First-principles data

Compound  Symmetry  Method  Result
Zr2FeSi  Amm2  r2SCAN  N(E_F) 0.56 per eV per atom
Al2BiP  I-42d  GW (G₀W₀@r2SCAN)  calculated bandgap 1.7 eV